| compound | space group | theory | bulk modulus [GPa] |
|---|---|---|---|
| VCrIrPt | Pmmm | r2SCAN | 226 |
| YAg6F12 | R-3 | r2SCAN | 61 |